compound	space group	case	method	κ_ph [W m⁻¹ K⁻¹]	isotopically pure κ_ph [W m⁻¹ K⁻¹]	κ_L at 100 nm grain size [W m⁻¹ K⁻¹]	thermal diffusivity due to phonons [mm²/s]	constant-volume heat capacity [MJ/(m³ K)]	heat-capacity-weighted anharmonic linewidth (% of frequency)
hexagonal Ce3FeAlS7	P6_3, #173	calculated at 300 K	DFT-r2SCAN	0.85	0.86	0.76	0.50	1.70	5.3